Calculated properties

According to r2SCAN+U, rhombohedral NaMnCrBr₆ (space group R3) has a net magnetic moment μ of 0.9 μ_B/atom.

According to G0W0@r2SCAN, Tb2SnS5 (space group Pbam) (remark: 4f levels left out) has a minimum direct gap from r²SCAN-based G₀W₀ of 1.14 eV and a direct QP gap minus fundamental QP gap (G_0W_0 from r2SCAN) of 0.05 eV.

At the r2SCAN+rVV10 level, tetragonal Ti₂Pt₂BeSi (space group P4mm) (no spin) shows a calculated E_gap of 0.0 eV.

At the r2SCAN+rVV10 level, Tl2PtS2 (space group Pbam) shows a bulk modulus B of 51 GPa.